DFT results

Task: estimate the HSE06 result for NiMnP2O7 [C2].
Answer: cell volume per atom 11.0 Å³/atom